DFT results

| Crystal | Symmetry | Case | Functional | Remark | Result |
|---|---|---|---|---|---|
| (100) La2Y2Ge2O surface | I4/mmm | 6.8 Å film | HSE06 | - | workfunction 3.2 eV |
| RhPS | P213 | - | MACE-MPA-0+D3(BJ) (machine-learned potential) | - | E_f -0.8 eV atom⁻¹ |
| CsYIn2Br6 | R3 | neutral interstitial indium, 30-atom cell, from the pure elements | HSE06 | doubtful: it includes the strain energy of another functional's geometry | defect formation energy 2.1 eV |
| (010) Sc2VC2 surface | C2/c | 19.3 Å film | PBEsol | - | workfunction 2.9 eV |
| LaYSeS | R3m | scandium at the yttrium position, 1 in 7 | PBEsol | - | substitutional energy 0.5 eV |
| Sc2IrNi3 | R-3m | lanthanum at the scandium position, 1 in 8 | HISS | - | electronic DOS in a window of about ±0.4 eV centered on the Fermi energy 0.527 states/eV per atom |
| CaYIr | - | film, in (110) orientation,, about 7 Å thick | LDA | - | electron affinity (EA) 3.3 eV |
| (100) Zr3GeO surface | Cmcm | 7.0 Å film | SevenNet-0 (machine-learned potential) | - | surface energy σ 1.4 J m⁻² |
| Ca2SnTe3 | P-3m1 | (11-20) surface, 13.4 Å film | HISS | - | ionisation energy 4.7 eV |
| (010) MoPAs surface | Cmc21 | 11.5 Å film | r2SCAN | - | electronic DOS in a window of about ±0.2 eV centered on the Fermi energy 0.288 states/eV per atom |
| ScPdAg | I4mm | - | mBEEF | - | electronic DOS in a window of about ±0.2 eV centered on the Fermi energy 0.581 states/eV per atom; average band velocity magnitude at EF 4.479 10⁵ m/s |
| MgNi2Cu3 | R-3m | (0001) surface, 6.3 Å film | LDA | - | workfunction 4.3 eV |
| PtNi2Te3Se3 | R3 | - | SOGGA11 | doubtful: it includes the strain energy of another functional's geometry | E_f -0.3 eV atom⁻¹ |
| (11-20) Al4PAs3 surface | P3m1 | 6.0 Å film | WC | - | ionisation energy 5.6 eV |
| ScRh2NiB | P4/mmm | cobalt at the rhodium position, 1 in 12 | r2SCAN | - | electronic DOS in a window of about ±0.4 eV centered on the Fermi energy 0.178 states/eV per atom |
| cubic BaMoO3 | - | tellurium at the molybdenum position, 12.5% Te | r2SCAN | doubtful: the cell's symmetry or starting geometry may have kept it from a lower structure | electronic DOS in a window of about ±0.4 eV centered on the Fermi energy 0.374 states/eV per atom |
| ZrSnS2Se2 | Pmn21 | nanosheet, 2 layers | r2SCAN+D3(BJ) | - | electron affinity (EA) 6.2 eV |
| Ca2PtPd3Al4 | P-4m2 | - | optB88-vdW | - | electronic DOS in a window of about ±0.4 eV centered on the Fermi energy 0.488 states/eV per atom |
| CaLa2O4 | Fd-3m | S substituting for O, 1 in 32 | PBEsol | - | substitutional energy 2.3 eV |
| SrRh2P2 | I4/mmm | neutral phosphorus-on-rhodium antisite defect, 25-atom cell | r2SCAN-L | - | electronic DOS in a window of about ±0.4 eV centered on the Fermi energy 0.493 states/eV per atom |
| (10-10) Fe3As surface | P63/mmc | 8.7 Å film | PET-OMat-S (machine-learned potential) | - | surface energy σ 0.9 J m⁻² |
| ZrGe5N8 | I-4 | - | WC | doubtful: it includes the strain energy of another functional's geometry | ΔH_mix relative to Zr3N4 (I-43d) and Ge3N4 (I-43d) 94.56 meV/atom |
| Sc3RhGa2 | P4/mmm | - | HSE06 | doubtful: it includes the strain energy of another functional's geometry | E_f -0.9 eV atom⁻¹ |
| (100) GaAl4Sb5 surface | I-4m2 | 4.4 Å film | HSE03 | - | electron affinity (EA) 3.6 eV |
| CrAl | Fd-3m | - | PBEsol+SOC | - | maximum atom-resolved spin moment 1.881 Bohr magnetons; maximum magnitude of the site-projected orbital moment 0.008 Bohr magnetons |
| (110) ZrAuZn2 surface | Fm-3m | 9.0 Å film | optB88-vdW | doubtful: it includes the strain energy of another functional's geometry | surface energy σ 1.0 J m⁻² |
| ZrS3 | P21/m | Te substituting for Zr, 1 in 8 | vdW-DF3-opt1 | - | substitutional energy 6.1 eV |
| BaCuN | P42/mmc | neutral nitrogen monovacancy, 24-atom cell, from the pure elements | PBEsol | - | defect formation energy 1.8 eV |
| (11-20) MgCd2HgTe4 surface | P3m1 | 11.5 Å film | HSE06 | - | electron affinity (EA) 3.8 eV |
| In2GeSiO7 | Cm | Ti substituting for In, 1 in 6 | HSE06 | doubtful: it includes the strain energy of another functional's geometry | substitutional energy -3.5 eV |
| Co2IrNi3GeSi5 | Pmm2 | - | revTPSS | doubtful: it includes the strain energy of another functional's geometry | ΔH_mix relative to Co3Ni3GeSi5 (Pmm2) and Ir3Ni3GeSi5 (Pmm2) 28.52 meV/atom |
| MgZr3Ti2 | P4/mmm | neutral magnesium monovacancy, 24-atom cell | r2SCAN | - | average outward relaxation of the first-neighbor shell around the defect 0.004 Å; maximum displacement of a host atom from its unrelaxed position 0.049 Å |